Calculated properties

formula	system	theory	remark	minimum pseudocubic lattice parameter [Å]	middle pseudocubic lattice parameter [Å]	longest pseudocubic lattice parameter [Å]
P21/c ZrO2 with 6.25% of the cations replaced by Ga, charge-balanced by O vacancies at 1.56% site concentration	-2% biaxial strain relative to the polar phase's (001) plane, lowest-energy orientation for this phase, one Zr30Ga2O63 SQS cell	LDA	not checked against measurements	4.907	5.093	5.323